First-principles data

compound	case	method	remark	reacting H-N distance at the transition state [Å]	reacting Hf-O distance at the transition state [Å]	reacting O-H distance at the transition state [Å]	reacting Hf-N distance at the transition state [Å]
amorphous HfO<sub>2</sub> surface bearing 6.7 OH groups per nm²	reaction O-H* + Hf(NMe2)4 → O-Hf(NMe2)3* + HNMe2 (Hf(NMe2)4 = tetrakis(dimethylamido)hafnium) at a full inhibitor layer of pinacolborane (bound by HBpin + H* → BC6H12O2* + H2; 3.3 per nm²), less one molecule per cell,, A = 1.19 nm² per cell	r²SCAN+rVV10	a surface atom is drawn up, over an unknown barrier; an unconfirmed saddle; one patch of a glass that a learned potential made	1.36	2.34	1.18	2.20